Calculated properties

We ran r2SCAN+rVV10 on BaLaAlSe4 (P21/m) and found that its hole effective mass along the b axis is 0.23 mₑ, its hole effective mass m<sub>h</sub>* at 8° from the (100) normal is 2.4 mₑ and its hole effective mass at 8° from the c axis is 5.1 mₑ.
We ran r2SCAN on monoclinic BaV<sub>2</sub>O<sub>6</sub> (barium metavanadate) (C2/m) and found that its hole mass along an axis tilted 13° from [10−1] is 1.2 mₑ, its hole eff. mass (21° from ab-plane normal) is 1.6 mₑ and its hole effective mass along the b axis is 6.2 mₑ.
We ran r2SCAN on monoclinic FH<sub>5</sub>Mg<sub>3</sub> (P2/m) and found that its hole mass along an axis tilted 5° from [10−1] is 1.3 mₑ, its hole effective mass m<sub>h</sub>* at 23° from the (100) normal is 2.3 mₑ and its hole effective mass along the b axis is 5.9 mₑ.
When monoclinic Br<sub>8</sub>LiNpSn<sub>2</sub> (P2/m) is calculated with r2SCAN+rVV10, the hole effective mass m<sub>h</sub>* at 15° from the (100) normal is 3.4 mₑ and the hole effective mass at 15° from the c axis is 9.5 mₑ.
When monoclinic GaGeNSr<sub>2</sub> (P2<sub>1</sub>/m) is calculated with r2SCAN, the hole effective mass along the b axis is 0.082 mₑ, the hole effective mass at 5° from the c axis is 1.0 mₑ and the hole effective mass m<sub>h</sub>* at 5° from the (100) normal is 2.6 mₑ.
We ran r2SCAN on orthorhombic Cs<sub>3</sub>F<sub>8</sub>Ti (Cmcm) and found that its hole effective mass along the c axis is 6.2 mₑ.
We ran r2SCAN+rVV10 on monoclinic Se<sub>3</sub>V<sub>2</sub> (C2/m) and found that its hole effective mass along the b axis is 1.9 mₑ, its hole effective mass at 6° from the c axis is 3.5 mₑ and its hole effective mass m<sub>h</sub>* at 6° from the (100) normal is 4.4 mₑ.
When monoclinic As<sub>2</sub>BaO<sub>8</sub>Sc (C2/m) is calculated with r2SCAN, the hole effective mass along a is 1.6 mₑ and the hole effective mass along the b axis is 1.8 mₑ.